tetragonal HfZrGe2O8 [I-4m2] was studied in r²SCAN shifted to the HSE06 gap, where its refractive index at 589 nm (across c) equals 1.94 and its refractive index at 589 nm (along c) equals 2.02.
Within r²SCAN shifted to the HSE06 gap, TbHP4O12 [P21/c] is found to have a refractive index at 589 nm (along b) of 1.58, a refractive index at 589 nm (at 29° from a) of 1.59 and a refractive index at 589 nm (at 18° from c) of 1.59.
Within r²SCAN+rVV10 shifted to the HSE06 gap, triclinic C16H15NO2S [P-1] is found to have a refractive index at 589 nm (at 7° from a) of 1.59, a refractive index at 589 nm (at 28° from b) of 1.96 and a refractive index at 589 nm (at 42° from c) of 2.12.
Within r²SCAN shifted to the HSE06 gap, monoclinic Na3UNp2N6 (sodium uranium neptunium nitride) [C2/m] is found to have a refractive index at 589 nm (along b) of 2.09, a refractive index at 589 nm (at 35° from c) of 2.25 and a refractive index at 589 nm (at 14° from a) of 2.43.
triclinic Pb(PF6)Br [P1] was studied in r²SCAN shifted to the HSE06 gap + spin-orbit coupling, where its refractive index at 589 nm (nearly perpendicular to the ab plane) equals 1.62, its refractive index at 589 nm (at 8° from a) equals 1.88 and its refractive index at 589 nm (perpendicular to the ac plane) equals 1.98.
monoclinic NaLiNpS3 (sodium lithium neptunium sulfide) [P2_1/m] was studied in r²SCAN shifted to the HSE06 gap, where its refractive index at 589 nm (at 30° from a) equals 2.27, its refractive index at 589 nm (at 33° from c) equals 2.50 and its refractive index at 589 nm (along b) equals 2.55.
Within r²SCAN+rVV10 shifted to the HSE06 gap, trigonal GdYCBr2 [P3m1] is found to have a refractive index at 589 nm (across c) of 2.49 and a refractive index at 589 nm (along c) of 2.66.
Ba2MgCl6 [P21/c] was studied in r²SCAN+rVV10 shifted to the HSE06 gap, where its refractive index at 589 nm (at 26° from a) equals 1.76, its refractive index at 589 nm (at 59° from c) equals 1.77 and its refractive index at 589 nm (along b) equals 1.77. Experiment gives Ba2MgCl6 (phase not stated) a refractive index of 1.726 (at 589 nm, greatest principal value).
botallackite (dicopper chloride trihydroxide) was studied in r²SCAN+rVV10 shifted to the HSE06 gap, where its refractive index at 589 nm (at 19° from a) equals 1.80, its refractive index at 589 nm (at 23° from c) equals 1.86 and its refractive index at 589 nm (along b) equals 1.89. When it is measured, the refractive index is 1.8 (botallackite, at 589 nm, middle principal value).
Within r²SCAN+rVV10 shifted to the HSE06 gap, triclinic C14H14IN3O3S [P-1] is found to have a refractive index at 589 nm (at 29° from a) of 1.69, a refractive index at 589 nm (at 34° from c) of 1.81 and a refractive index at 589 nm (at 41° from b) of 2.14.
orthorhombic MgCrVO4 (magnesium chromium vanadium oxide) [Imma] was studied in r²SCAN+U shifted to the HSE06 gap, where its refractive index at 589 nm (along a) equals 2.23, its refractive index at 589 nm (along b) equals 2.04 and its refractive index at 589 nm (along c) equals 2.02.
Na2NpGeTe4 [P2/m] was studied in r²SCAN+rVV10 shifted to the HSE06 gap, where its refractive index at 589 nm (nearly perpendicular to the ab plane) equals 3.14, its refractive index at 589 nm (at 4° from a) equals 3.71 and its refractive index at 589 nm (along b) equals 3.92.
monoclinic KPdCmO3 [C2/m] was studied in r²SCAN shifted to the HSE06 gap, where its refractive index at 589 nm (at 4° from c) equals 2.09, its refractive index at 589 nm (nearly perpendicular to the bc plane) equals 2.44 and its refractive index at 589 nm (along b) equals 2.49.
trigonal Rb3BaMn2F9 (rubidium barium manganese fluoride) [P-3m1] was studied in r²SCAN+U shifted to the HSE06 gap, where its refractive index at 589 nm (across c) equals 1.48 and its refractive index at 589 nm (along c) equals 1.49.
Within r²SCAN+U+rVV10 shifted to the HSE06 gap, monoclinic FeThBr6 (iron thorium bromide) [C2/c] is found to have a refractive index at 589 nm (at 11° from c) of 1.97, a refractive index at 589 nm (at 35° from b) of 2.02 and a refractive index at 589 nm (at 36° from a) of 2.02.
Within r²SCAN shifted to the HSE06 gap + spin-orbit coupling, monoclinic Pb(BF4)2 [C2/m] is found to have a refractive index at 589 nm (perpendicular to the ab plane) of 1.53, a refractive index at 589 nm (along a) of 1.54 and a refractive index at 589 nm (along b) of 1.54.
orthorhombic ZnVO3 (zinc vanadium oxide) [Cmcm] was studied in r²SCAN+U shifted to the HSE06 gap, where its refractive index at 589 nm (along a) equals 1.85, its refractive index at 589 nm (along b) equals 2.04 and its refractive index at 589 nm (along c) equals 1.90.
rhombohedral AlCrO3 (aluminum chromium oxide) [R-3] was studied in r²SCAN+U shifted to the HSE06 gap, where its refractive index at 589 nm (across c) equals 2.01 and its refractive index at 589 nm (along c) equals 2.02.
Within r²SCAN+rVV10 shifted to the HSE06 gap, orthorhombic InAlCl4 (indium aluminum chloride) [Pnma] is found to have a refractive index at 589 nm (along a) of 1.88, a refractive index at 589 nm (along b) of 1.85 and a refractive index at 589 nm (along c) of 1.85.
Within r²SCAN+U shifted to the HSE06 gap, orthorhombic Fe17InO24 (iron indium oxide) [Imm2] is found to have a refractive index at 589 nm (along a) of 2.18, a refractive index at 589 nm (along b) of 2.31 and a refractive index at 589 nm (along c) of 2.09.
Within r²SCAN shifted to the HSE06 gap, orthorhombic Sr2MgZrS5 (strontium magnesium zirconium sulfide) [Cmc2_1] is found to have a refractive index at 589 nm (along a) of 2.63, a refractive index at 589 nm (along b) of 2.63 and a refractive index at 589 nm (along c) of 2.46.
triclinic Sr6Cr2RuO12 (strontium chromium ruthenium oxide) [P-1] was studied in r²SCAN+U shifted to the HSE06 gap, where its refractive index at 589 nm (at 11° from a) equals 1.87, its refractive index at 589 nm (at 29° from c) equals 2.07 and its refractive index at 589 nm (perpendicular to the ac plane) equals 2.49.
tetragonal RbPaSe2S [P4/mmm] was studied in r²SCAN+rVV10 shifted to the HSE06 gap, where its refractive index at 589 nm (across c) equals 2.89 and its refractive index at 589 nm (along c) equals 2.92.
AgInZrSe3 [P21/m] was studied in r²SCAN+rVV10 shifted to the HSE06 gap, where its refractive index at 589 nm (perpendicular to the bc plane) equals 3.66, its refractive index at 589 nm (along b) equals 4.19 and its refractive index at 589 nm (along c) equals 5.13.
wurtzite beryllium telluride was studied in r²SCAN shifted to the HSE06 gap + spin-orbit coupling, where its refractive index at 589 nm (across c) equals 2.74 and its refractive index at 589 nm (along c) equals 2.78. Measurements on BeTe (F-43m) find a refractive index of 2.65 (at 589 nm).
rhombohedral La3Zn2Sb3O14 [R-3m] was studied in r²SCAN shifted to the HSE06 gap, where its refractive index at 589 nm (across c) equals 1.99 and its refractive index at 589 nm (along c) equals 2.01.
CsCuPo [C2/m] was studied in r²SCAN shifted to the HSE06 gap + spin-orbit coupling, where its refractive index at 589 nm (at 32° from c) equals 2.38, its refractive index at 589 nm (along b) equals 3.02 and its refractive index at 589 nm (at 45° from a) equals 3.03.
triclinic Li2CaMoCl8 (lithium calcium molybdenum chloride) [P-1] was studied in r²SCAN+U+rVV10 shifted to the HSE06 gap, where its refractive index at 589 nm (at 46° from c) equals 1.87, its refractive index at 589 nm (at 26° from a) equals 2.07 and its refractive index at 589 nm (at 27° from b) equals 2.28.
Within r²SCAN shifted to the HSE06 gap + spin-orbit coupling, rhombohedral FrPbAs (francium lead arsenide) [R3m] is found to have a refractive index at 589 nm (across c) of 3.81 and a refractive index at 589 nm (along c) of 3.22.
triclinic AgGaIBr3 [P1] was studied in r²SCAN+rVV10 shifted to the HSE06 gap, where its refractive index at 589 nm (at 15° from c) equals 1.98, its refractive index at 589 nm (at 44° from a) equals 2.00 and its refractive index at 589 nm (at 49° from a) equals 2.05.
triclinic K2Cd(SeO4)2·2H2O [P-1] was studied in r²SCAN shifted to the HSE06 gap, where its refractive index at 589 nm (at 16° from b) equals 1.63, its refractive index at 589 nm (at 29° from c) equals 1.64 and its refractive index at 589 nm (at 30° from a) equals 1.65.
monoclinic CsCrP2TeS6 [C2] was studied in r²SCAN+rVV10 shifted to the HSE06 gap, where its refractive index at 589 nm (along c) equals 2.20, its refractive index at 589 nm (along b) equals 2.59 and its refractive index at 589 nm (perpendicular to the bc plane) equals 2.61.